DFT results

With PBEsol+DMFT, we obtain for Ba2ZrNbO6 (space group Fm-3m) (at 4 GPa) a maximum PM-phase persistent d-shell moment of 0.253 μ_B, a largest equal-time local magnetic moment of any d shell of 1.458 μ_B and a quasiparticle mass enhancement of 1.251.

With DFT-r2SCAN, we obtain for Fe5As (space group Cmmm) (remark: doubtful: it relaxed to a cell whose proportions differ from the given one's by over 8%) a magnetization M of 2.24 Bohr magnetons per atom.